First-principles data

Calculations on a single Mo adatom on Ru(10-10) with r²SCAN+rVV10 (remark: this method missed its lab check on barriers; the slab's magnetism may be an artefact) yield a minimum activation energy for surface diffusion by hopping of 0.455 eV, a hopping diffusion barrier along the second easiest direction of 1.219 eV and an activation barrier for atomic exchange between the adatom and the surface layer of 1.636 eV.
With r2SCAN, we obtain for the C–F complex (C_O–F_O) in bixbyite In₂O₃ (charge -1) a net Bader charge of one oxygen atom located 4.4 Å from the centre of the defect of -1.29 e and a net Bader charge of one oxygen atom located 4.5 Å from the centre of the defect of -1.29 e.
Calculations on gaseous SiMe3(NCO) (name: (isocyanato)trimethylsilane) with B2GP-PLYP-D3(BJ)//ωB97X-D3(BJ) (remark: not checked against measurements; the ion is at best metastable) yield an anion vertical electron detachment energy (VEDE) of 1.02 eV.
Calculations on N adsorbed on clean Ir(111), coverage 3.9 nm⁻² (0.76 nm² cell) with r²SCAN+rVV10 yield a mean Bader charge (added N bonded to 3 Ir, in an hcp hollow) of -0.77 e and a mean N-Ir bond length (added N bonded to 3 Ir, in an hcp hollow) of 1.944 Å.
With a collision-limit estimate on CCSD(T)//PBE0-D3(BJ), we obtain for the gas-phase reaction La(OH)3 → La(OH)2 + OH (remark: not checked against measurements) a log10 of the upper limit to the high-pressure-limit rate constant (s⁻¹) at 200 °C of -38.0, a log10 of the upper limit to the high-pressure-limit rate constant (s⁻¹) at 300 °C of -28.3 and a log10 of the upper limit to the high-pressure-limit rate constant (s⁻¹) at 400 °C of -21.6.
Calculations on single Ni atom on freestanding monolayer 1H-MoS₂ with an O_S substitutional defect in the upper face with RPBE on r²SCAN+rVV10 geometries (remark: not checked against measurements) yield an E_b(top→bottom) through the sheet, referenced to the landing site of 3.98 eV and a ΔE‡ for upward passage through the sheet, relative to the landing site on the lower face of 4.50 eV.
Calculations on O₂ as a molecular interstitial in an amorphous oxide with cation composition In:Ga = 3:1 (charge -2, as a peroxide ion, with O bonded to In at 2.18 Å, In at 2.22 Å, and O bonded to Ga at 2.25 Å, In at 2.34 Å, In at 2.34 Å) with r2SCAN (remark: a learned potential made the glass) yield a bond length d(O-O) of 1.485 Å, a highest harmonic LVM wavenumber of the defect in a rigid host of 867 cm^-1 and an average net Bader charge on that O of -0.72 e.
Calculations on the F–F complex (F_O–Fᵢ) in InGaZnO₄ (P2/m) (Ga and Zn ordered in rows, charge 0, on the O site with 2 Ga at 1.89 to 1.90 Å and 2 Zn at 1.99 to 2.34 Å, atom: Ga with 4 O at 1.89 to 2.11 Å and 2 F at 1.90 to 1.98 Å, 1.9 Å from the defect) with r²SCAN ΔSCF (remark: such values missed their lab check, which had only other elements) yield a Ga 2p XPS chemical shift relative to the defect-free host of 0.00 eV, a Ga 2p initial-state CLS vs. defect-free bulk of -0.17 eV and a final-state contribution to the Ga 2p core-level shift relative to the perfect crystal of 0.17 eV.
With ωB97M-V//ωB97X-D3(BJ), we obtain for gaseous GeHFCl (name: chlorofluorogermyl radical) (remark: not checked against measurements) a VIE of 9.66 eV, an adiabatic ionization potential of 8.50 eV, a vertical electron affinity of 2.05 eV, an EA_adiab of 2.88 eV and an anion vertical electron detachment energy (VEDE) of 3.41 eV.
With ωB97M-V/SMD//B3LYP-D4 with no outer waters, we obtain for [Cu(C₂H₂N₃)(H₂O)₅]+ (solvent: water) (octahedral, doublet, ligand bound by 1 ring N; ligand, in any protonation state: 1,2,4-triazole) an IAO-derived charge on the copper atom of 1.42 e, an intrinsic atomic orbital charge on the 1,2,4-triazole ligand of -0.71 e, a mean IAO fragment charge per aquo ligand of 0.06 e, an IAO charge on the most positive H of 0.440 e and a spin population on Cu of 0.77.
Calculations on a surface Hf atom (bonded to 6 O, and to N of the adsorbate; 1.8 Å below the adsorbate-free surface's top heavy atom; one of 2 alike) beside reacted Sn(NMe2)4 (turned into C8H25N4Sn (with H from the slab, on Hf and O)) on hydroxylated (-111) surface of monoclinic HfO₂ with 2.3 terminal and 2.3 bridging OH groups per nm² (coverage 0.76 per nm²) with PBEsol ΔSCF on r²SCAN+rVV10 geometries (remark: its lab check passed, but had no case like this; other products may be lower; less sure for a transition metal in a compound) yield a hafnium 4f7/2 core-electron binding energy shift (ΔCEBE) from the same level in the substrate of 0.12 eV.
Calculations on the gas-phase abstraction NiCl2 + SiH3 → NiCl + SiH3Cl with PW6B95-D3(BJ)//ωB97X-D3(BJ) (remark: the same calculation in ωB97M-V missed its lab check on transition metals' reaction enthalpies) yield a ΔH of reaction at 298 K of -103.3 kJ/mol.
With HSE06-D3(BJ)//r²SCAN+rVV10, we obtain for the etch step (*O)3Si(NH2) + HF(g) + H2O(g) → (*O)2SiF(NH2) + *OH + H2O(g) (HF breaking the Si-O back bond, with H2O as the proton's relay) on hydroxylated (101) face of α-cristobalite (SiO₂) bearing 4.9 Q³ silanols per nm² (1.63 nm² cell) (remark: not checked against measurements; a better way to the gas may need less) a desorption energy of the gas-phase product of 0.48 eV.
Calculations on the band of the Al-O stretch of OH bonded to two Al (mixed with the bend of OH bonded to two Al; motion of the slab's own bonds; the higher in wavenumber of 2 such; one mode per cell) at the reacting site after the step O-H* + MoOCl4 → O-MoOCl3* + HCl on hydroxylated α-Al₂O₃(0001) with a bridging OH density of 15.3 nm⁻² (1.4 nm² cell) with PBEsol (remark: not checked against measurements; the product may have lower forms; less sure, as it couples to atoms that were held; rough, from few k-points) yield an infrared intensity per cell, sum of the two in-plane polarizations of 63 km/mol.
Calculations on gaseous GeCl2(NMe2)2 (name: dichlorobis(dimethylamino)germane) with B2GP-PLYP-D3(BJ)//ωB97X-D3(BJ) (remark: not checked against measurements) yield a VIE of 8.76 eV, an adiabatic ionization potential of 8.03 eV, an EA_adiab of 0.82 eV and an anion vertical electron detachment energy (VEDE) of 2.49 eV.
Calculations on the gas-phase dissociative electron attachment e⁻ + Si(OMe)2 → Si(OMe) + OCH3⁻ with CCSD(T)//ωB97X-D3(BJ) (remark: not checked against measurements) yield a thermochemical threshold E_th(0 K) of 3.29 eV.
With harmonic transition-state theory on r²SCAN+rVV10//rev-vdW-DF2, we obtain for the reaction Sc(cyclo[C(CH2)CHCHCHCH])* → Sc* + cyclo[C(CH2)CHCHCHCH]* on Al/Sc-terminated Al3Sc(111) precovered with 12.1 N per nm² (1.16 nm² cell) (remark: the same calculation in rev-vdW-DF2 missed its lab check on clean surfaces' barriers; the surface itself rearranges; the layer rearranges into a lower form than its reference; the layer has a lower arrangement that the search missed; counts from the reactant's rearranged layer; the top may be too high, as its layer is in a higher form than the reactant's; may include a further rebuilding of the surface) a base-10 logarithm of the forward reaction rate constant in s⁻¹ at 200 °C of -17.1, a base-10 logarithm of the forward reaction rate constant in s⁻¹ at 300 °C of -11.9 and a base-10 logarithm of the forward reaction rate constant in s⁻¹ at 400 °C of -8.2.
Calculations on the reaction EtOH → OEt* + H* (by O-H scission, opening one of the surface's Si-N bonds; EtOH = ethanol) on amorphous Si₃N₄ with 4.3 NH₂ and 4.3 NH per 100 Å² of surface (1.16 nm² cell) with r²SCAN+rVV10 (remark: this method missed its lab check on barriers; its edge-sharing tetrahedra may be unusually reactive; one patch of a glass that a learned potential made; the slab has a lower form) yield a transition-state energy relative to the adsorbed state of 1.29 eV and a transition-state energy relative to the separated reactants of 0.41 eV.
Calculations on MoO₂Br₂ adsorbed on the Mo(110) surface precovered with 10.7 × 10^14 Si atoms/cm² (1.12 nm² cell) with optB88-vdW//rev-vdW-DF2 (remark: the same calculation in rev-vdW-DF2 missed its lab check on clean surfaces; an adsorbed state may be short-lived) yield a surface binding energy of the adsorbate, E_b (negative if bound) of -2.31 eV.
With r²SCAN+rVV10, we obtain for the reaction HfCp2Cl2 → Hf(C5H5)2Cl* + Cl* (HfCp2Cl2 = dichlorobis(cyclopentadienyl)hafnium) at a full inhibitor layer of acetic acid (bound by AcOH → C2H3O2* + ½ H2; 7.4 per nm²), less one molecule per cell, on bare W(110) (1.48 nm² cell) (remark: not checked against measurements; a product has no bond to the surface, and might desorb; the inhibitors move aside, over an unknown barrier) a ΔE_rxn (separated reactants → adsorbed products) of 0.37 eV.
Calculations on the reaction SiH4(g) → SiH3* + H* (dissociative adsorption) at the two atoms of one dimer (bare Si and bare Si) on otherwise Cl-covered Si(001) with a (2×1) reconstruction (2.36 nm² cell) with r²SCAN+rVV10 yield a Si–Si distance for the bond formed in the reaction, in the product of 2.36 Å and a r(H-Si), bond formed, in the product geometry of 1.49 Å.
With r2SCAN, we obtain for a Ga atom (bonded to 4 O and 1 H; to 5 O without the defect; 1.87 Å from the defect) at an O vacancy holding one H (charge +1; as H on metal; the missing O was bonded to 3 Ga; nearest metals Ga at 1.9 Å, Ga at 2.1 Å, Ga at 2.3 Å, In at 3.0 Å and Ga at 3.4 Å) in amorphous In-Ga oxide (In:Ga = 1:5) (remark: not checked against measurements; a learned potential made the glass; without the cell's charged background, about 0.2 eV higher per unit of positive charge; with the core hole its sign may differ) an initial-state Ga 1s core-level binding energy shift relative to the Ga average in the defect-free film of 0.47 eV and an initial-state ΔBE(Ga 1s) vs. the same atom without the defect of 0.38 eV.
Calculations on an O atom (bonded to 2 In and 1 Zn; 2.79 Å from the defect) at an O vacancy holding one H (charge -1; as H on metal; the missing O was bonded to 1 In, 1 Ga and 1 Zn; nearest metals Ga at 1.9 Å, Zn at 1.9 Å, In at 2.2 Å, In at 3.5 Å and Ga at 3.5 Å) in amorphous phase of In-Ga-Zn-O with 2:1:2 cation stoichiometry with LAK on r²SCAN geometries (remark: such values missed their lab check; a learned potential made the glass; it may ionize in a larger cell; metals trap two of the electrons, and in HSE06 such forms are almost never as stable as charge +1) yield a C_Q(¹⁷O) of 4.52 MHz.
With r2SCAN, we obtain for InP:Sn (F-43m, N_Sn = 7.3×10²⁰ cm⁻³, 3.7% of In sites) (periodic array of neutral dopants, at the undoped r2SCAN+rVV10 lattice, no spin-orbit coupling) (remark: the same calculation in HSE06 missed its lab check; the sampled k-points may miss some valleys) an optical bandgap increase of the undoped host with as many excess electrons in a homogeneous neutralizing background of 1.021 eV, a m*_opt (undoped host + jellium, same electron concentration) of 0.276 m_0 and an unscreened ω_p of the jellium-compensated pristine host at equal electron concentration of 1.91 eV.